formula  symmetry  system  method  remark  result
a-HfO₂/a-In₃GaZn₂O₈ stack  -  Zn atom (bonded to 4 O at 1.96 to 2.00 Å and 1 Ag at 2.59 Å; bonded to the added Ag; 2.7 Å into the amorphous In3GaZn2O8 from the interface) at interstitial Ag (charge +1; 0.5 Å into the amorphous In3GaZn2O8 from the interface) in a stack  HSE06 ΔSCF  atoms' shifts narrowly missed their lab check; one small model of the interface; includes a wider rearrangement of the stack; atoms move off their sites  Zn 2p chemical shift relative to the same atom in the absence of the defect 0.34 eV
amorphous indium gallium zinc oxide with an atomic ratio of In:Ga:Zn = 3:1:2  -  Zn atom (neighbours O at 1.92, 2.00, 2.10, 2.14 and 2.21 Å; nearest metal Ga at 2.97 Å), undefected host, quenched structure no. 1  r2SCAN ΔSCF  not checked against measurements; a learned potential made the glass  EB(Zn 2p) − ⟨EB(Zn 2p, defect-free film)⟩ -0.38 eV
amorphous InGaZnO₄ generated with a cooling rate of 3 K/ps  -  Zn atom (with a share of the trapped electrons; neighbours O at 1.95, 1.95 and 2.04 Å; nearest metal Zn at 2.51 Å; 1.44 Å from the defect) at an O vacancy (charge 0; the missing O was bonded to 1 In, 1 Ga and 2 Zn; nearest metals Zn at 1.4 Å, Zn at 1.7 Å, In at 2.3 Å, Ga at 2.7 Å and Ga at 3.1 Å)  r2SCAN ΔSCF  not checked against measurements; a learned potential made the glass; includes a lasting rearrangement of the glass  EB(Zn 2p) − ⟨EB(Zn 2p, defect-free film)⟩ -0.24 eV
amorphous indium-zinc oxide (1:5 In:Zn)  -  Zn atom (with a share of the trapped electrons; neighbours O at 1.89, 1.92 and 2.05 Å; nearest metal Zn at 2.77 Å; 2.34 Å from the defect) at interstitial H (charge -1; as a hydroxyl; nearest metals Zn at 2.3 Å, Zn at 2.3 Å, In at 2.5 Å, Zn at 2.6 Å and Zn at 2.6 Å)  r2SCAN ΔSCF  not checked against measurements; a learned potential made the glass; it may ionize in a larger cell; metals trap two of the electrons, and in HSE06 such forms are almost never as stable as charge +1; includes a lasting rearrangement of the glass; without the cell's charged background, about 0.2 eV higher per unit of positive charge  EB(Zn 2p) − ⟨EB(Zn 2p, defect-free film)⟩ -0.41 eV
amorphous indium gallium zinc oxide with an atomic ratio of In:Ga:Zn = 1:1:4  -  Zn atom (with a share of the trapped electrons; neighbours O at 1.97, 2.09 and 2.11 Å; nearest metal Zn at 2.42 Å; 1.53 Å from the defect) at an O vacancy holding one H (charge -1; as H on metal; the missing O was bonded to 4 Zn; nearest metals Zn at 1.5 Å, Zn at 1.7 Å, In at 2.1 Å, Zn at 2.7 Å and Zn at 3.3 Å)  HSE06 ΔSCF on r2SCAN geometries  not checked against measurements; a learned potential made the glass; it may ionize in a larger cell; metals trap two of the electrons, and in HSE06 such forms are almost never as stable as charge +1; without the cell's charged background, about 0.2 eV higher per unit of positive charge  EB(Zn 2p) − ⟨EB(Zn 2p, defect-free film)⟩ -0.37 eV
a-Al₂O₃/a-InGaZnO₄ stack  -  Zn atom (bonded to 3 O at 2.04 to 2.18 Å and 1 Ga at 2.41 Å; 3.4 Å from the defect's centre; 1.8 Å into the amorphous InGaZnO4 from the interface) at C on O's site with added H (charge +3; 0.3 Å into the amorphous InGaZnO4 from the interface) in a stack  PBEsol ΔSCF on HSE06 geometries  atoms' shifts narrowly missed their lab check; one small model of the interface; includes a wider rearrangement of the stack; atoms move off their sites; a lower structure may be missing  Zn 2p chemical shift relative to the same atom in the absence of the defect 0.36 eV; Zn 2p initial-state shift referenced to the same atom without the defect 0.94 eV; final-state relaxation contribution to the Zn 2p BE shift vs. the same atom with no defect -0.58 eV
amorphous In-Ga-Zn oxide (In:Ga:Zn = 1:1:2)  -  Zn atom (neighbours O at 1.88, 1.88 and 2.09 Å; H at 1.72 Å; nearest metal In at 2.90 Å; 1.72 Å from the defect) at an O vacancy holding two H (charge +2; as one H on metal and a hydroxyl; the missing O was bonded to 3 In and 1 Zn; nearest metals Zn at 1.9 Å, In at 2.0 Å, In at 2.3 Å, In at 2.9 Å and Zn at 3.7 Å)  r2SCAN ΔSCF  not checked against measurements; a learned potential made the glass; without the cell's charged background, about 0.2 eV higher per unit of positive charge  EB(Zn 2p) − ⟨EB(Zn 2p, defect-free film)⟩ 0.59 eV
amorphous In-Zn oxide (In:Zn = 1:3)  -  Zn atom (neighbours O at 1.97, 1.98 and 2.01 Å; H at 1.67 Å; nearest metal Zn at 2.69 Å; 1.67 Å from the defect) at interstitial H (charge -1; as H on metal; nearest metals Zn at 1.7 Å, Zn at 1.7 Å, Zn at 2.6 Å, Zn at 2.6 Å and Zn at 2.7 Å)  LAK ΔSCF on r2SCAN geometries  not checked against measurements; a learned potential made the glass; usually not the lowest form at this charge; without the cell's charged background, about 0.2 eV higher per unit of positive charge  EB(Zn 2p) − ⟨EB(Zn 2p, defect-free film)⟩ 0.06 eV
amorphous In-Ga-Zn oxide (In:Ga:Zn = 2:1:2)  -  Zn atom (with a share of the trapped electrons; neighbours O at 1.88, 2.03 and 2.26 Å; nearest metal Zn at 2.45 Å; 1.56 Å from the defect) at an O vacancy (charge 0; the missing O was bonded to 1 In and 3 Zn; nearest metals Zn at 1.5 Å, Zn at 1.6 Å, In at 2.0 Å, Zn at 3.1 Å and Ga at 3.6 Å)  r2SCAN ΔSCF  not checked against measurements; a learned potential made the glass  EB(Zn 2p) − ⟨EB(Zn 2p, defect-free film)⟩ 0.04 eV
amorphous indium gallium zinc oxide with an atomic ratio of In:Ga:Zn = 5:1:6  -  Zn atom (neighbours O at 1.90, 1.90, 1.97 and 2.16 Å; nearest metal Zn at 2.99 Å), undefected host, quenched structure no. 2  LAK ΔSCF on r2SCAN geometries  not checked against measurements; a learned potential made the glass  EB(Zn 2p) − ⟨EB(Zn 2p, defect-free film)⟩ -0.06 eV
amorphous gallium-zinc oxide (1:2 Ga:Zn)  -  Zn atom (with a share of the trapped electrons; neighbours O at 1.96 and 2.01 Å; nearest metal Zn at 2.45 Å; 1.54 Å from the defect) at an O vacancy holding one H (charge -1; as H on metal; the missing O was bonded to 1 Ga and 3 Zn; nearest metals Zn at 1.5 Å, Zn at 1.6 Å, Zn at 1.8 Å, Zn at 2.0 Å and Zn at 3.3 Å)  HSE06 ΔSCF on r2SCAN geometries  not checked against measurements; a learned potential made the glass; metals trap two of the electrons, and in HSE06 such forms are almost never as stable as charge +1; without the cell's charged background, about 0.2 eV higher per unit of positive charge  EB(Zn 2p) − ⟨EB(Zn 2p, defect-free film)⟩ 0.46 eV
amorphous indium gallium zinc oxide with an atomic ratio of In:Ga:Zn = 2:2:1  -  Zn atom (neighbours O at 1.90, 1.94, 1.97 and 2.01 Å; nearest metal Ga at 2.67 Å; 2.49 Å from the defect) at interstitial H (charge +1; as a hydroxyl; nearest metals Zn at 2.3 Å, Zn at 2.5 Å, In at 2.7 Å, Ga at 2.9 Å and Ga at 3.0 Å)  LAK ΔSCF on r2SCAN geometries  not checked against measurements; a learned potential made the glass; includes a lasting rearrangement of the glass; without the cell's charged background, about 0.2 eV higher per unit of positive charge  EB(Zn 2p) − ⟨EB(Zn 2p, defect-free film)⟩ 0.25 eV
amorphous Al2O3 on amorphous InGaZn4O7  -  Zn atom (bonded to 4 O at 1.89 to 2.07 Å and 1 Zn at 2.70 Å; 3.2 Å from the defect's centre; 4.4 Å into the amorphous InGaZn4O7 from the interface) at C on O's site with added H (charge +3; 1.8 Å into the amorphous InGaZn4O7 from the interface) in a stack  PBEsol ΔSCF on HSE06 geometries  atoms' shifts narrowly missed their lab check; one small model of the interface; includes a wider rearrangement of the stack; a lower structure may be missing  Zn 2p BE shift (reference: mean peak position inside the amorphous InGaZn₄O₇, defect absent) 0.81 eV; Zn 2p binding energy shift due to initial-state effects, relative to the line averaged over the interior of the amorphous InGaZn₄O₇ before the defect is introduced 1.00 eV; core-hole relaxation contribution to the Zn 2p chemical shift vs. the defect-free a-InGaZn₄O₇ interior average -0.19 eV
amorphous indium gallium zinc oxide with an atomic ratio of In:Ga:Zn = 2:1:1  -  Zn atom (neighbours O at 1.89, 1.96, 2.03 and 2.20 Å; nearest metal Zn at 2.76 Å), undefected host, quenched structure no. 4  LAK ΔSCF on r2SCAN geometries  not checked against measurements; a learned potential made the glass  EB(Zn 2p) − ⟨EB(Zn 2p, defect-free film)⟩ 0.11 eV
amorphous indium gallium zinc oxide with an atomic ratio of In:Ga:Zn = 2:1:3  -  nearest metal to an H on metal at interstitial H (charge -1)  r2SCAN ΔSCF  not checked against measurements; a learned potential made the glass; without the cell's charged background, about 0.2 eV higher per unit of positive charge; some sites aren't minima in HSE06; most sites probably have a lower form  average Zn 2p binding energy shift for 4 sites occupied by Zn, with respect to the Zn average in the defect-free film 0.16 eV; Zn 2p BE shift vs. the defect-free film's Zn mean (lowest of 4 Zn sites) -0.34 eV; highest Zn 2p core-level shift among 4 Zn sites, relative to the mean Zn 2p binding energy of the defect-free film 0.64 eV
amorphous indium gallium zinc oxide with an atomic ratio of In:Ga:Zn = 1:3:2  -  Zn atom (with a share of the trapped electrons; neighbours O at 1.92, 2.04 and 2.10 Å; nearest metal In at 2.52 Å; 4.68 Å from the defect) at an O vacancy holding one H (charge -1; as H on metal; the missing O was bonded to 1 In, 1 Ga and 2 Zn; nearest metals Ga at 1.5 Å, Zn at 1.9 Å, Zn at 2.6 Å, In at 2.7 Å and Ga at 3.6 Å)  HSE06 ΔSCF on r2SCAN geometries  not checked against measurements; a learned potential made the glass; it may ionize in a larger cell; metals trap two of the electrons, and in HSE06 such forms are almost never as stable as charge +1; without the cell's charged background, about 0.2 eV higher per unit of positive charge  EB(Zn 2p) − ⟨EB(Zn 2p, defect-free film)⟩ -0.43 eV
amorphous gallium-zinc oxide (1:5 Ga:Zn)  -  Zn atom (neighbours O at 1.96, 2.03 and 2.08 Å; H at 1.68 Å; nearest metal Zn at 2.81 Å; 1.68 Å from the defect) at an O vacancy holding two H (charge +2; as one H on metal and a hydroxyl; the missing O was bonded to 4 Zn; nearest metals Zn at 2.1 Å, Zn at 2.2 Å, Zn at 2.3 Å, Zn at 2.8 Å and Zn at 3.7 Å)  HSE06 ΔSCF on r2SCAN geometries  not checked against measurements; a learned potential made the glass; without the cell's charged background, about 0.2 eV higher per unit of positive charge  EB(Zn 2p) − ⟨EB(Zn 2p, defect-free film)⟩ 0.60 eV
amorphous In-Ga-Zn oxide (In:Ga:Zn = 1:2:1)  -  Zn atom (neighbours O at 1.94, 2.01 and 2.04 Å; H at 1.67 Å; nearest metal Ga at 2.85 Å; 1.67 Å from the defect) at interstitial H (charge -1; as H on metal; nearest metals Zn at 1.7 Å, Ga at 1.9 Å, Ga at 2.5 Å, Ga at 2.8 Å and Zn at 3.1 Å)  r2SCAN ΔSCF  not checked against measurements; a learned potential made the glass; usually not the lowest form at this charge; includes a lasting rearrangement of the glass; without the cell's charged background, about 0.2 eV higher per unit of positive charge  EB(Zn 2p) − ⟨EB(Zn 2p, defect-free film)⟩ 0.28 eV
amorphous indium-zinc oxide (1:2 In:Zn)  -  nearest metal to an H on metal at an O vacancy holding two H (charge 0)  r2SCAN ΔSCF  not checked against measurements; a learned potential made the glass  average Zn 2p binding energy shift for 4 sites occupied by Zn, with respect to the Zn average in the defect-free film 0.06 eV; Zn 2p BE shift vs. the defect-free film's Zn mean (lowest of 4 Zn sites) -0.22 eV; highest Zn 2p core-level shift among 4 Zn sites, relative to the mean Zn 2p binding energy of the defect-free film 0.31 eV; 1σ spread of the Zn 2p core-level binding-energy shift over 4 sites where that atom is Zn 0.22 eV
wurtzite ZnO  P63mc  Cu on Zn's site next to a vacancy of O, charge -1, atom: Zn with 4 O at 1.95 to 1.99 Å, 3.2 Å from the defect  HSE06 ΔSCF on r2SCAN geometries  such values missed their lab check, which had only other elements  Zn 2p core-level shift relative to the perfect crystal -0.52 eV
amorphous indium gallium zinc oxide with an atomic ratio of In:Ga:Zn = 4:2:3  -  Zn atom (with a share of the trapped electrons; neighbours O at 1.96, 1.96 and 2.05 Å; nearest metal In at 2.74 Å; 2.91 Å from the defect) at interstitial H (charge -1; as a hydroxyl; nearest metals Zn at 2.3 Å, Ga at 2.5 Å, Zn at 2.6 Å, In at 2.8 Å and Zn at 2.9 Å)  HSE06 ΔSCF on r2SCAN geometries  not checked against measurements; a learned potential made the glass; it may ionize in a larger cell; metals trap two of the electrons, and in HSE06 such forms are almost never as stable as charge +1; includes a lasting rearrangement of the glass; without the cell's charged background, about 0.2 eV higher per unit of positive charge  EB(Zn 2p) − ⟨EB(Zn 2p, defect-free film)⟩ -0.49 eV
amorphous indium-zinc oxide (2:1 In:Zn)  -  Zn atom (neighbours O at 1.93, 1.95, 1.97 and 1.98 Å; nearest metal In at 3.13 Å), undefected host, quenched structure no. 2  HSE06 ΔSCF on r2SCAN geometries  not checked against measurements; a learned potential made the glass  EB(Zn 2p) − ⟨EB(Zn 2p, defect-free film)⟩ -0.49 eV
amorphous In-Zn oxide (In:Zn = 1:1)  -  nearest metal to an H on metal at interstitial H (charge -1)  r2SCAN ΔSCF  not checked against measurements; a learned potential made the glass; without the cell's charged background, about 0.2 eV higher per unit of positive charge; some sites may ionize in a larger cell; some sites include a lasting rearrangement of the glass; most sites probably have a lower form  average Zn 2p binding energy shift for 10 sites occupied by Zn, with respect to the Zn average in the defect-free film 0.00 eV; Zn 2p BE shift vs. the defect-free film's Zn mean (lowest of 10 Zn sites) -0.42 eV; highest Zn 2p core-level shift among 10 Zn sites, relative to the mean Zn 2p binding energy of the defect-free film 0.43 eV; mean Zn 2p binding-energy shift of the 7 sites coordinated by 3 O and 1 H, referenced to the mean for Zn in the defect-free film 0.06 eV; mean Zn 2p binding-energy shift of the 3 sites coordinated by 4 O and 1 H, referenced to the mean for Zn in the defect-free film -0.12 eV
amorphous indium gallium zinc oxide with an atomic ratio of In:Ga:Zn = 3:1:1  -  Zn atom (neighbours O at 1.90, 1.91, 1.98 and 2.11 Å; nearest metal In at 3.06 Å; 2.87 Å from the defect) at interstitial H (charge +1; as a hydroxyl; nearest metals In at 2.6 Å, In at 2.7 Å, Zn at 2.9 Å, In at 2.9 Å and In at 3.1 Å)  HSE06 ΔSCF on r2SCAN geometries  not checked against measurements; a learned potential made the glass; without the cell's charged background, about 0.2 eV higher per unit of positive charge  EB(Zn 2p) − ⟨EB(Zn 2p, defect-free film)⟩ 0.43 eV
amorphous indium gallium zinc oxide with an atomic ratio of In:Ga:Zn = 4:1:1  -  Zn atom (neighbours O at 1.98, 1.99 and 2.01 Å; H at 1.61 Å; nearest metal In at 2.77 Å; 1.61 Å from the defect) at interstitial H (charge -1; as H on metal; nearest metals Zn at 1.6 Å, In at 1.8 Å, In at 3.0 Å, Ga at 3.2 Å and In at 3.2 Å)  r2SCAN ΔSCF  not checked against measurements; a learned potential made the glass; usually not the lowest form at this charge; without the cell's charged background, about 0.2 eV higher per unit of positive charge  EB(Zn 2p) − ⟨EB(Zn 2p, defect-free film)⟩ -0.10 eV